Simulation summary

## CGe3Hf4 (Pm-3m)
DFT (r2SCAN) results
remark: doubtful: the cell and its end members may not have kept one structure
E_mix (ref. HfC and HfGe, both Fm-3m): 322.7 meV per atom